Computed values

DFT-PBEsol run on MoMgO₄ [#63] finished: transverse speed of sound in a polycrystal = 3.241 km/s, elastic Debye temperature = 453.5 K
DFT-PBEsol run on Sr₃Si₂Sb₄ [#15] finished: transverse speed of sound in a polycrystal = 2.164 km/s, elastic Debye temperature = 226.2 K
r²SCAN+D3(BJ) run on In₂PAs [#160] finished: transverse speed of sound in a polycrystal = 2.462 km/s, elastic Debye temperature = 273.6 K
DFT-PBEsol run on MgSe₂O₅ [#15] finished: transverse speed of sound in a polycrystal = 2.745 km/s, elastic Debye temperature = 382.9 K
PET-OMat-S (machine-learned potential) run on Nb₄CN₃ [#156], 25% unlike-species pairs, P3m1 ordering finished: transverse speed of sound in a polycrystal = 3.872 km/s, elastic Debye temperature = 574.4 K
SevenNet-0 (machine-learned potential) run on GeSSe [Pc] (remark: doubtful: it relaxed to a cell whose proportions differ from the given one's by over 8%) finished: transverse speed of sound in a polycrystal = 1.566 km/s, elastic Debye temperature = 171.8 K
DFT-PBEsol run on Cd₂SeTe [#115] finished: transverse speed of sound in a polycrystal = 1.601 km/s, elastic Debye temperature = 171.0 K
DFT (LDA) run on SiGe [#25] finished: transverse speed of sound in a polycrystal = 3.899 km/s, elastic Debye temperature = 467.9 K
SevenNet-l3i5 (machine-learned potential) run on ZnHg₂MgSe₄ [#5] finished: transverse speed of sound in a polycrystal = 1.600 km/s, elastic Debye temperature = 176.2 K
DFT-PBEsol run on Ga2Al2GeO8 [C2/m] finished: transverse speed of sound in a polycrystal = 4.192 km/s, elastic Debye temperature = 635.0 K
DFT-r2SCAN run on Al₂In₂As₃P [#6] finished: transverse speed of sound in a polycrystal = 2.886 km/s, elastic Debye temperature = 327.9 K
DFT-PBEsol run on wurtzite InP [#186] finished: transverse speed of sound in a polycrystal = 2.586 km/s, elastic Debye temperature = 292.4 K; vs experimental value: InP (F-43m): transverse speed of sound = 3.08 km/s; InP (zincblende, F-43m): Debye temperature = 321 K (300 K)
DFT-PBE run on CsHgSb [P63/mmc] (remark: doubtful: the smearing may have much effect on the result) finished: transverse speed of sound in a polycrystal = 1.226 km/s, elastic Debye temperature = 116.9 K
DFT-PBE run on Al₄GaPAs₄ [#160] finished: transverse speed of sound in a polycrystal = 3.362 km/s, elastic Debye temperature = 390.8 K
DFT-r2SCAN run on Al₅NP₃As [#44] finished: transverse speed of sound in a polycrystal = 4.421 km/s, elastic Debye temperature = 554.5 K
DFT-PBE run on AlAgTi [#156] (remark: doubtful) finished: transverse speed of sound in a polycrystal = 2.386 km/s, elastic Debye temperature = 310.9 K